Formula; Symmetry; Theory; Result
Ag2ScInSe4; I-4; r2SCAN+rVV10; "rms displacement at 298 K (Ag, c) 0.238 Å; rms displacement at 298 K (Ag, perpendicular to c) 0.242 Å; rms displacement at 298 K (Sc, c) 0.138 Å; rms displacement at 298 K (Sc, perpendicular to c) 0.150 Å; rms displacement at 298 K (In, c) 0.155 Å; rms displacement at 298 K (In, perpendicular to c) 0.156 Å"
Na2LiIrO4; P2/m; r²SCAN; "rms displacement at 298 K (Ir, a) 0.060 Å; rms displacement at 298 K (Ir, b) 0.051 Å; rms displacement at 298 K (Ir, c) 0.059 Å; rms displacement at 298 K (O, a) 0.078 Å; rms displacement at 298 K (O, b) 0.076 Å; rms displacement at 298 K (O, c) 0.076 Å"
Mn3WO6; R-3; r2SCAN+U; "rms displacement at 298 K (Mn, c) 0.087 Å; rms displacement at 298 K (Mn, perpendicular to c) 0.085 Å; rms displacement at 298 K (W, c) 0.074 Å; rms displacement at 298 K (W, perpendicular to c) 0.070 Å; rms displacement at 298 K (O, c) 0.093 Å; rms displacement at 298 K (O, perpendicular to c) 0.091 Å"
BaMgB2O5; P2_1/c; r²SCAN; "rms displacement at 298 K (Ba, a) 0.097 Å; rms displacement at 298 K (Ba, b) 0.086 Å; rms displacement at 298 K (Ba, c) 0.087 Å; rms displacement at 298 K (Mg, a) 0.103 Å; rms displacement at 298 K (Mg, b) 0.083 Å; rms displacement at 298 K (Mg, c) 0.076 Å"
Ca3Si2O7; Ima2; r²SCAN; "rms displacement at 298 K (O, a) 0.093 Å; rms displacement at 298 K (O, b) 0.084 Å; rms displacement at 298 K (O, c) 0.089 Å"
FeNi5; Cmmm; r²SCAN; "rms displacement at 298 K (Fe, a) 0.063 Å; rms displacement at 298 K (Fe, b) 0.066 Å; rms displacement at 298 K (Fe, c) 0.064 Å; rms displacement at 298 K (Ni, a) 0.064 Å; rms displacement at 298 K (Ni, b) 0.064 Å; rms displacement at 298 K (Ni, c) 0.064 Å"
PtN2Se2; C2/m; r2SCAN+rVV10; "rms displacement at 298 K (Se, a) 0.082 Å; rms displacement at 298 K (Se, b) 0.082 Å; rms displacement at 298 K (Se, c) 0.094 Å"
A-type Pr2O3; -; r²SCAN; "rms displacement at 298 K (Pr, c) 0.072 Å; rms displacement at 298 K (Pr, perpendicular to c) 0.074 Å; rms displacement at 298 K (O, c) 0.093 Å; rms displacement at 298 K (O, perpendicular to c) 0.091 Å"